DFT-HSE06 run on CaPbC4N4S4 (space group C2) finished: minimum optical phonon frequency ω_min at the Γ point (imaginary modes negative) = 40.92 cm-1
DFT-r2SCAN run on MgHgGe2As4 (space group I-4), under uniaxial strain of +1.2% in the [001] direction finished: minimum optical phonon frequency ω_min at the Γ point (imaginary modes negative) = 42.53 cm-1
PET-OMat-S (machine-learned potential) run on Zr2N (space group I41/amd) finished: minimum optical phonon frequency ω_min at the Γ point (imaginary modes negative) = 162.5 cm-1
PET-OMat-S+D3(BJ) (machine-learned potential) run on MgB2SeS3 (space group Cm), under biaxial strain of +1.5% in the (100) plane finished: minimum optical phonon frequency ω_min at the Γ point (imaginary modes negative) = 93.11 cm-1